Calculated properties

According to ωB97X-D3(BJ), the reaction of In(CH3O)(CH3)2 with CH3OH to form In(CH3O)2(CH3) and CH4 in the gas phase has an internuclear separation of the reacting In–C bond in the first reactant of 2.13 angstrom, a Mayer bond order of the reacting In-C bond in the first reactant of 1.05, a Hirshfeld charge q_In in reactant 1 of 0.66 e, a H–O interatomic distance for the bond undergoing reaction in the second reactant of 0.96 angstrom and a Mayer bond order (MBO) of the reactive H–O bond in the second reactant of 0.98.